{"compound": "LaAu5Ge2", "space_group": "Immm", "method": "DFT (r2SCAN)", "width of hyperbolic range [eV]": 0.00, "mean interband ε2 from 800 to 2500 nm": 30}
{"compound": "Mg4Pt", "space_group": "Pbam", "method": "DFT (r2SCAN)", "width of hyperbolic range [eV]": 0.00, "mean interband ε2 from 800 to 2500 nm": 31}